Computed values

BiRh3Mn2(102) surface (P4/nmm, No. 129) | DFT (r2SCAN) | surface energy: 1.45 J/m²
Cu4Ac3Si4(114) surface (Immm, No. 71) | DFT (r2SCAN) | work function: 3.27 eV
Zr2N2Po (Pnma) | r²SCAN+rVV10 | density: 7.37 g/cm³ | energy above competing phases: 48 meV/atom | cohesive energy: 6.38 eV/atom
SnCaBa (P4/nmm, No. 129) | DFT (r2SCAN) | computed band gap: 0.45 eV
Si (silicon) (C2/m, No. 12) | DFT (r2SCAN) | shear modulus: 54 GPa | Young's modulus: 134 GPa [experimental value: Si (Fd-3m): shear modulus 65 GPa (single crystal, approximate), Young's modulus 165 GPa (single crystal, whisker)]
W4Ta (R-3m, No. 166) | DFT (r2SCAN) | density: 18.75 g/cm³ | energy above competing phases: 2 meV/atom | cohesive energy: 8.05 eV/atom | states at Fermi level: 0.35 per eV per atom
AuNa3O2 (P42/mnm, No. 136) | hybrid DFT (HSE06) | computed band gap: 3.01 eV
TiFeIrGa (F-43m) | r²SCAN+rVV10 | bulk modulus: 208 GPa
CoNi3Te8(11-23) surface (R-3m, No. 166), NSP calculation | DFT (r2SCAN) | surface energy: 0.44 J/m²
CuGa2Se4O12 (P21/c, No. 14) | r²SCAN+U+rVV10 | energy of formation: -1.22 eV per atom
K2TiO4(201) surface (C2/c, No. 15) | DFT (r2SCAN) | surface energy: 0.49 J/m²
HfGe2MoTe3O2F16 (C2, No. 5), V_Te⁰ | r²SCAN+rVV10 | change of the net moment by a vacancy: 0.00 μB
Ca5Si2O11C (P21/c, No. 14) | hybrid DFT (HSE06) | computed band gap: 6.39 eV
CdMgCa3O5 (I4mm, No. 107) | DFT (r2SCAN) | net moment: 0.00 μB per atom
CsSc2ZrSbTe3 (R3m) | DFT (r2SCAN) | volume: 30.3 Å³ per atom
Hf3O5F2 (P-1, No. 2) | DFT (r2SCAN) | mean surface energy of the equilibrium shape: 0.90 J/m² | share of the equilibrium shape on its main form of face: 30 % | flatness of the equilibrium shape: 1.18 | elongation of the equilibrium shape: 1.04 | sphericity of the equilibrium shape: 0.90 | formation energy of a 5 nm particle: -3.736 eV per atom